We ran r2SCAN on Ge4IrPd2Pt (Pm, No. 6) and found that its ΔHf is -0.44 eV/atom.
When Cr3Rh4 (C2/m) is calculated with AM05 (remark: doubtful: it includes the strain energy of another functional's geometry), the ΔHf is -0.01 eV/atom.
When Al9Co4Ni2 (R3, No. 146) is calculated with PBEsol, the ΔHf is -0.52 eV/atom.
We ran HSE06 on Br5Fr4Rb (Immm, No. 71) and found that its ΔHf is -1.89 eV/atom.
We ran PBEsol on B2Fe5Hf (Immm, No. 71) and found that its ΔHf is -0.39 eV/atom.
We ran PBEsol on Au4Ag2Cd3 (C2/m) and found that its ΔHf is -0.14 eV/atom.
When Ag4ScTi (P4/mmm, No. 123) is calculated with r2SCAN, the ΔHf is -0.13 eV/atom.
We ran r2SCAN+D3(BJ)-ATM on Rb2TaF2Br4 (C2/m) (remark: doubtful: it includes the strain energy of another functional's geometry) and found that its ΔHf is -2.23 eV/atom.